{"formula": "ZnHPO₄·H₂O", "sg": "P1̄", "xc": "r2SCAN+rVV10", "second-order elastic constant C45 [GPa]": -8.7, "second-order elastic constant C46 [GPa]": 1.5, "second-order elastic constant C56 [GPa]": -1.9}
{"formula": "Ba₂AuSi (barium gold silicide)", "sg": "Cmcm", "xc": "r2SCAN meta-GGA", "imaginary part of the interband dielectric function at 0.5 eV": 7.4, "imaginary part of the interband dielectric function at 0.75 eV": 21, "imaginary part of the interband dielectric function at 1 eV": 22, "imaginary part of the interband dielectric function at 1.25 eV": 20, "imaginary part of the interband dielectric function at 1.5 eV": 13, "imaginary part of the interband dielectric function at 2 eV": 7.1}
{"formula": "Cu₅Au₄Zn₂ intermetallic", "sg": "P2/m", "xc": "r2SCAN meta-GGA", "average volume per atom [Å^3/atom]": 14}
{"formula": "Ca₂MgPt₄Sb₃ (calcium magnesium platinum antimonide)", "sg": "P4̄m2", "xc": "r2SCAN meta-GGA", "DOS(E_F) [per eV per atom]": 0.41}
{"formula": "MoCrRh₆ intermetallic", "sg": "P4/mmm", "xc": "r2SCAN meta-GGA", "net magnetic moment μ [Bohr magnetons per atom]": 0.3}
{"formula": "Ni₃MoTe₄ (nickel molybdenum telluride)", "sg": "P4̄3m", "xc": "r2SCAN meta-GGA", "PDOS(E_F) of nickel 3d orbitals per eV per atom of Ni": 0.94, "PDOS(E_F) of molybdenum 4d orbitals per eV per atom of Mo": 0.66, "PDOS(E_F) of tellurium 5s orbitals per eV per atom of Te": 0.004, "PDOS(E_F) of tellurium 5p orbitals per eV per atom of Te": 0.40}
{"formula": "Ba4Au2AsP", "sg": "P2/m", "xc": "HSE06 hybrid DFT", "computed minimum direct band gap [eV]": 1.08, "computed band gap in the presence of spin-orbit coupling [eV]": 0.94, "computed minimum vertical band gap in the presence of SOC [eV]": 0.96}
{"formula": "Sb2O3", "sg": "P21/c", "xc": "r2SCAN meta-GGA", "mean Sb Bader volume [Å³]": 21.7, "mean O Bader volume [Å³]": 16.0}